DFT results

According to RPBE on rescaled rev-vdW-DF2 geometries, a single iodine solute atom on a substitutional site 4.1 Å below the (111) surface of copper (remark: the same calculation in rev-vdW-DF2 missed its lab check on pure metals) has an incorporation energy of I in place of Cu (I supplied by gaseous HI minus ½ H2, displaced atom going to crystalline Cu) of 2.86 eV. According to r2SCAN+rVV10 on rescaled rev-vdW-DF2 geometries, Ga in place of one Ti atom 1.3 Å below the Al-terminated γ-TiAl(110) surface (indices of the four-atom cell) (remark: the same calculation in rev-vdW-DF2 missed its lab check on pure metals; the slab may have a lower magnetic state) has a Ga-on-Ti defect formation energy E_f (chemical potentials: gas-phase GaH3 − 3/2 H2 for Ga, elemental solid for Ti) of -1.62 eV and a segregation energy E_seg with respect to the same type of site at a depth of 4.2 Å (negative if this site is favoured) of -0.14 eV. At the RPBE on rescaled rev-vdW-DF2 geometries level, a single carbon solute atom on a substitutional site 5.2 Å below the (111) surface of molybdenum (relaxed C position: off-site) (remark: the same calculation in rev-vdW-DF2 missed its lab check on pure metals) shows a formation energy of substitutional C at the Mo site with respect to CH4(g) − 2 H2(g) and Mo(s) of 4.12 eV. According to BEEF-vdW on rescaled rev-vdW-DF2 geometries, a single As_Ru defect on a site 3.9 Å under the stepped (10-15) surface of Ru (remark: the same calculation in rev-vdW-DF2 missed its lab check on pure metals) has an As-on-Ru defect formation energy E_f (chemical potentials: gas-phase AsH3 − 3/2 H2 for As, elemental solid for Ru) of 0.04 eV. At the RPBE on rescaled rev-vdW-DF2 geometries level, Ni in place of one Al atom 2.4 Å below the Al(111) surface (remark: the same calculation in rev-vdW-DF2 missed its lab check on pure metals) shows a formation energy of substitutional Ni with respect to elemental solid Al and ferromagnetic bulk Ni of -0.68 eV and a segregation energy E_seg with respect to the same type of site at a depth of 4.7 Å (negative if this site is favoured) of 0.07 eV. According to RPBE on rescaled rev-vdW-DF2 geometries, a single Ga-for-Nb substitution 0.7 Å under the terminating Si plane of NbSi2(10-12) (remark: the same calculation in rev-vdW-DF2 missed its lab check on pure metals) has a Ga-on-Nb defect formation energy E_f (chemical potentials: gas-phase GaH3 − 3/2 H2 for Ga, elemental solid for Nb) of 0.36 eV and a segregation energy E_seg with respect to the same type of site at a depth of 4.1 Å (negative if this site is favoured) of -2.28 eV. According to RPBE on rescaled rev-vdW-DF2 geometries, a single aluminum solute atom on a substitutional site 1.8 Å below the (100) surface of iridium (remark: the same calculation in rev-vdW-DF2 missed its lab check on pure metals; the real surface reconstructs, unlike this one) has a substitutional formation energy E_form (Al supplied by solid aluminum, Ir removed to solid iridium) of -1.54 eV and a segregation energy E_seg with respect to the same type of site at a depth of 3.8 Å (negative if this site is favoured) of -0.22 eV. According to r2SCAN+rVV10 on rescaled rev-vdW-DF2 geometries, I-substituted IrSi(011) (Si-terminated, one Si → I, site depth 1.5 Å) (lattice constants ordered b < a < c) (remark: the same calculation in rev-vdW-DF2 missed its lab check on pure metals; a whole plane shifted sideways, so it may depend on the slab's size; metastable, as the impurity lies over 1 eV lower away from the site) has an incorporation energy of I in place of Si (I supplied by gaseous HI minus ½ H2, displaced atom going to crystalline Si) of 3.77 eV. According to BEEF-vdW on rescaled rev-vdW-DF2 geometries, Cu substituting for one Si atom at a depth of 2.5 Å in Si-terminated tetragonal MoSi2(112) (remark: the same calculation in rev-vdW-DF2 missed its lab check on pure metals) has a substitutional formation energy E_form (Cu supplied by solid copper, Si removed to solid silicon) of 1.44 eV and a segregation energy E_seg with respect to the same type of site at a depth of 4.4 Å (negative if this site is favoured) of -0.33 eV. According to RPBE on rescaled rev-vdW-DF2 geometries, a single Ge-for-Ni substitution 3.8 Å under the terminating Si plane of NiSi2(111) (remark: the same calculation in rev-vdW-DF2 missed its lab check on pure metals) has an E_sub (Ge from Ge(s), Ni to FM Ni(s)) of 3.64 eV. At the BEEF-vdW on rescaled rev-vdW-DF2 geometries level, Ge-substituted TaSi2(10-12) (Si-terminated, one Si → Ge, site depth 1.9 Å) (remark: the same calculation in rev-vdW-DF2 missed its lab check on pure metals) shows a substitutional formation energy E_form (Ge supplied by solid germanium, Si removed to solid silicon) of 0.64 eV and a segregation energy E_seg with respect to the same type of site at a depth of 4.2 Å (negative if this site is favoured) of 0.06 eV. According to r2SCAN+rVV10 on rescaled rev-vdW-DF2 geometries, one C atom filling a single Si vacancy 0.7 Å beneath the Si/Ti-terminated (210) facet of TiSi (axes b < c < a) (remark: the same calculation in rev-vdW-DF2 missed its lab check on pure metals) has a formation energy of substitutional C at the Si site with respect to CH4(g) − 2 H2(g) and Si(s) of 3.39 eV and a segregation energy E_seg with respect to the same type of site at a depth of 5.0 Å (negative if this site is favoured) of 0.24 eV.